We ran r2SCAN+SOC on a N_i (q = 0) center in Mg-Ir-Zn compound Mg2Ir3Zn3 (Amm2, No. 38) (24-atom supercell, elemental reference states) and found that its formation energy is 0.72 eV.

We ran HSE on wurtz-stannite Ag2HgGeS4 (Pmn21) and found that its calculated band gap is 1.40 eV.

When the Ta-V-Mn compound TaV2Mn3 (P4/mmm, No. 123) is calculated with GGA-PBEsol, the elastic constant C33 is 500.4 GPa, the elastic constant C44 is 84.15 GPa, the Poisson's ratio (Hill average) is 0.306, the longitudinal speed of sound in a polycrystal is 6.390 km/s, the transverse speed of sound in a polycrystal is 3.380 km/s and the elastic Debye temperature is 487.7 K.

When ordered Rb0.25K0.75Cl2 (P1, No. 1) is calculated with GW (G₀W₀@r2SCAN), the calculated band gap is 5.39 eV.